Calculated properties

Q: What does N12 give for Ta2Pt (I4/mmm) (remark: without LO-TO splitting)?
A: The highest optical phonon frequency at Γ is 170 1/cm.

Task: estimate the r2SCAN+D3(BJ) result for KH2I (P21/m) (remark: without LO-TO splitting).
Answer: highest optical phonon frequency at Γ 4387 1/cm

Task: estimate the PET-OMAD-S (machine-learned potential) result for BaPdZn2 (R-3m) (biaxially strained by +3.6% in the (0001) plane) (remark: without LO-TO splitting).
Answer: highest optical phonon frequency at Γ 146 1/cm

Task: estimate the MACE-MPA-0 (machine-learned potential) result for AlTeS (Cmcm) (P = 4.5 GPa) (remark: without LO-TO splitting).
Answer: highest optical phonon frequency at Γ 362 1/cm

Task: estimate the MACE-MPA-0 (machine-learned potential) result for TiNbVW (F-43m) (P = 4.5 GPa) (remark: without LO-TO splitting).
Answer: highest optical phonon frequency at Γ 260 1/cm

Q: What does DFT (PBEsol) give for VCrIr3Mn3 (P-6m2) (-2% uniaxial strain along [11-20]) (remark: without LO-TO splitting)?
A: The highest optical phonon frequency at Γ is 296 1/cm.

Q: What does hybrid DFT (HSE06) give for In2Al2PAs3 (R3m) (+2.25% shear strain between [1-100] and [11-20]) (remark: without LO-TO splitting)?
A: The highest optical phonon frequency at Γ is 375 1/cm.

Task: estimate the PET-OMat-S (machine-learned potential) result for LaCo2SiGe (I4mm) (remark: without LO-TO splitting).
Answer: highest optical phonon frequency at Γ 369 1/cm

Q: What does DFT (PBEsol) give for NbCo5 (P-62m) (on the lattice of MnCo5) (remark: without LO-TO splitting)?
A: The highest optical phonon frequency at Γ is 347 1/cm.

Q: What does rVV10 give for LaIBr2 (Cmc21) (+2% axial strain in the [100] direction) (remark: without LO-TO splitting)?
A: The highest optical phonon frequency at Γ is 153 1/cm.

Task: estimate the DFT (r2SCAN) result for HgPbF6 (R-3) (remark: without LO-TO splitting).
Answer: highest optical phonon frequency at Γ 520 1/cm

Task: estimate the DFT (PBEsol) result for Pb5ZnS5Te (Cm) (remark: without LO-TO splitting).
Answer: highest optical phonon frequency at Γ 311 1/cm